Relaxed structures from a DFT study of a recoiling F atom in AlF3; α-AlF3 structure, bonded to 2 Al, 176-atom cell at 0 K, 29° from pointing at a bonded neighbour, on a line that passes 0.9 Å from the Al atom 1.6 Å ahead

They can include metastable forms, forms that only their symmetry keeps from distorting, and reference structures, such as a clean host or a free molecule. Many lattices were held, and may come from another functional. Learned potentials proposed many of the starting structures, and made any amorphous part.

A supercell after a recoil (44 Al and 132 F atoms), relaxed in r2SCAN:
176
Lattice="-7.2661 9.7886 4.1584 -4.8441 -11.1869 4.1584 2.422 4.1951 12.4751" pbc="T T T"
F -0.911 -1.066 1.069
Al -2.336 -1.338 2.131
F -1.327 2.545 3.146
F -3.777 -6.61 3.151
F -1.364 -2.426 3.185
F -3.774 -1.65 3.175
F -1.884 0.06 3.162
F -3.768 1.775 3.181
F -4.318 4.26 3.191
Al -4.77 -2.73 4.206
Al -2.316 1.46 4.199
Al -4.771 5.664 4.227
F -5.281 -9.787 5.194
F -5.722 -7.288 5.229
F -5.197 -1.33 5.245
F -2.73 2.893 5.207
F -2.812 -5.552 5.289
F -5.746 -3.824 5.259
F -3.347 -3.06 5.274
F -3.329 0.406 5.259
F -0.914 1.132 5.252
F -5.765 1.162 5.266
F -7.652 2.879 5.259
F -5.755 4.583 5.277
F -3.323 5.348 5.252
F -8.182 5.362 5.265
F -5.178 7.069 5.264
Al -4.743 -8.452 6.21
Al -7.187 -4.134 6.28
Al -2.341 -4.125 6.303
Al -4.761 0.07 6.283
Al 0.104 0.073 6.293
Al -7.198 4.27 6.306
Al -2.342 4.256 6.287
F -4.213 -7.02 7.176
F -8.6 -4.464 7.329
F -6.755 -2.742 7.316
F -8.622 -0.999 7.341
F -3.777 -1.019 7.338
F -6.179 -0.294 7.319
F -1.362 -0.241 7.326
F -9.147 1.485 7.286
F -6.218 3.16 7.337
F -1.349 3.176 7.302
F -3.783 3.921 7.296
F -8.638 3.982 7.349
F -1.894 5.654 7.312
F -3.752 7.39 7.344
F -6.221 8.121 7.311
F -6.133 -5.165 7.406
F -3.808 -4.432 7.401
F -1.924 -2.725 7.356
F 0.516 1.433 7.382
F -4.34 1.451 7.352
F -6.745 5.651 7.351
Al -4.666 -5.759 8.211
Al -12.035 -1.378 8.334
Al -7.194 -1.348 8.354
Al -2.338 -1.303 8.373
Al -9.611 2.857 8.356
Al -4.774 2.864 8.372
Al 0.089 2.863 8.365
Al -7.183 7.061 8.379
F -10.603 1.695 9.3
F -3.507 -8.331 9.386
F -5.728 -6.46 9.421
F -3.358 -5.82 9.374
F -8.165 -2.403 9.418
F -3.365 -2.44 9.425
F -5.715 -1.813 9.372
F -10.609 -1.659 9.375
F -7.493 0.053 9.383
F -2.842 0.069 9.437
F -0.928 1.779 9.411
F 1.508 2.545 9.43
F -8.158 2.564 9.37
F -3.326 2.565 9.403
F -0.393 4.245 9.413
F -5.198 4.277 9.373
F -3.312 5.927 9.402
F -8.18 5.978 9.429
F -5.732 6.753 9.402
F -7.623 8.453 9.422
F -5.733 10.188 9.45
F -0.933 -1.555 9.453
F -5.743 1.835 9.485
Al -4.752 5.652 10.437
Al -9.615 -2.691 10.476
Al -7.216 1.476 10.464
Al -2.35 1.487 10.459
Al -4.686 -2.524 10.604
F -8.745 1.045 11.219
F -3.824 -3.804 11.43
F -6.152 -3.085 11.415
F -1.372 -3.106 11.424
F -11.067 0.285 11.417
F -6.202 5.295 11.409
F -3.794 -7.239 11.508
F -9.232 -1.324 11.485
F -6.205 0.405 11.531
F -1.377 0.389 11.499
F -3.788 1.233 11.531
F -1.883 2.877 11.497
F 1.054 4.521 11.461
F -8.653 4.585 11.51
F -3.779 4.559 11.493
F -1.369 5.353 11.492
F -4.325 7.031 11.505
F -6.2 8.749 11.505
F -3.761 9.506 11.481
F -2.06 -5.594 11.571
F -4.239 -1.191 11.552
F -6.877 2.838 11.598
Al -7.178 -4.166 12.528
Al -2.349 -4.168 12.515
Al 0.07 0.083 12.538
Al -2.346 4.264 12.543
Al -4.746 8.457 12.527
Al -9.624 0.237 12.623
Al -4.778 0.177 12.605
Al -7.185 4.337 12.557
F -8.166 -0.552 13.445
F -8.625 1.614 13.425
F -7.537 5.895 13.379
F -5.723 -4.482 13.524
F -2.794 -2.702 13.498
F -3.35 -5.175 13.609
F -7.524 -2.84 13.626
F -5.698 -1.014 13.594
F -0.921 -1.005 13.571
F -3.331 -0.176 13.617
F -5.255 1.529 13.614
F -0.388 1.467 13.576
F -3.322 3.181 13.599
F -5.704 4.022 13.555
F -0.901 3.957 13.574
F -2.792 5.662 13.583
F -5.699 7.447 13.639
F -0.889 7.359 13.596
F -3.297 8.15 13.564
F -5.191 9.866 13.554
F -8.151 3.703 13.851
Al -9.6 2.718 14.508
Al -4.776 -5.556 14.609
Al -7.168 -1.37 14.604
Al -2.35 -1.329 14.598
Al -4.781 2.918 14.636
Al -7.179 7.105 14.602
Al -2.338 7.061 14.62
Al -4.759 11.24 14.599
F -3.769 -1.674 15.641
F -6.79 0.087 15.595
F -6.208 5.984 15.634
F -6.202 10.93 15.642
F -4.298 12.629 15.629
F -4.34 -4.154 15.65
F -6.18 -2.399 15.694
F -1.902 0.06 15.662
F -3.794 1.798 15.666
F -6.226 2.581 15.657
F -4.308 4.289 15.665
F -3.775 6.762 15.663
F -6.765 8.46 15.683
F -3.782 10.157 15.666
F -8.706 1.777 15.786
Al -4.746 -2.762 16.697
Al -7.21 1.463 16.683
Al -4.779 5.683 16.694
F -5.745 1.115 17.692
F -5.76 4.577 17.711
F -8.179 5.352 17.714
F -5.147 -1.373 17.773
F -8.141 0.348 17.755
F -7.609 2.846 17.761
Al -7.195 4.267 18.758
F -8.635 3.944 19.791
